compound & symmetry & system & functional & remark & minimum eigenvalue of ΔP$_{ij}$ = P$_{ij}$(saddle) − ⟨P$_{ij}$(ground state)⟩, averaged over orientations, P being the elastic dipole tensor (positive for expansion) [eV] & intermediate principal value of the saddle-point elastic dipole tensor relative to the orientation-averaged ground state (positive = expansive) [eV] & highest principal value of the activation elastic dipole tensor (saddle point minus orientation-averaged ground state, positive for expansion) [eV] \\
\hline
cubic Y2O3 & Ia-3 & S migration by the interstitial mechanism, path: the lowest for long-range travel, charge +2 & DFT (PBEsol) & not checked against measurements & -11.3 & -1.6 & 9.7 \\